Calculated properties

- zirconium tantalum nickel germanide ZrTaNi2Ge4 (P4mm): PET-OMat-S (machine-learned potential) volume per atom 15.6 A^3/atom